DFT results

| compound | space group | system | theory | remark | result |
|---|---|---|---|---|---|
| Y2PdAs2 | P63mc | - | r2SCAN meta-GGA | - | density of states within about 0.2 eV of the Fermi energy 0.154 states/eV per atom |
| monoclinic Au2Pd6Pt | C2/m, no. 12 | (100) facet, film thickness 4.2 Å | DFT-LDA | - | density of states within about 0.2 eV of the Fermi energy 2.196 states/eV per atom |
| TiFe3Al2 | P4/mmm | - | HISS | - | density of states within about 0.2 eV of the Fermi energy 0.156 states/eV per atom; spin polarisation of the electronic states near the Fermi level -4.66 %; maximum spin magnetic moment on a single atom 2.575 μ_B |
| In2Pt | - | (101)-oriented film, thickness ≈ 11 Å, Al substituted for the outermost In | DFT (PBEsol) | doubtful | density of states within about 0.2 eV of the Fermi energy 0.493 states/eV per atom |
| tetragonal SiZr2 | I4/mmm, no. 139 | - | r²SCAN+SOC | - | density of states within about 0.2 eV of the Fermi energy 0.571 states/eV per atom |
| tetragonal FeMn2Ni2Pt | P4mm, no. 99 | (110) facet, film thickness 5.8 Å | DFT (PBEsol) | - | density of states within about 0.2 eV of the Fermi energy 0.895 states/eV per atom; maximum spin magnetic moment on a single atom 3.940 μ_B |
| tetragonal Ga3Ir2Pd | P4/mmm, no. 123 | (110) facet, film thickness 8.2 Å | HSE06 hybrid DFT | doubtful | density of states within about 0.2 eV of the Fermi energy 0.427 states/eV per atom |
| Ta4Ru | I4/m | (100) surface, 7.2 Å film | mBEEF | - | density of states within about 0.2 eV of the Fermi energy 0.807 states/eV per atom |
| tetragonal GaNiV | I4mm, no. 107 | (110) facet, film thickness 3.8 Å | r²SCAN+rVV10 | - | density of states within about 0.2 eV of the Fermi energy 0.971 states/eV per atom |
| cubic GeHf | Fm-3m, no. 225 | (001) facet, film thickness 21.5 Å | optB88-vdW | - | density of states within about 0.2 eV of the Fermi energy 0.188 states/eV per atom |
| AgAl3 | P4/nmm | (101) surface, 11.3 Å film | DFT-LDA | doubtful | density of states within about 0.2 eV of the Fermi energy 0.386 states/eV per atom |
| tetragonal AgAl2Ti | P4mm, no. 99 | - | DFT-LDA | - | density of states within about 0.2 eV of the Fermi energy 0.526 states/eV per atom; average v_F 3.885 10⁵ m/s |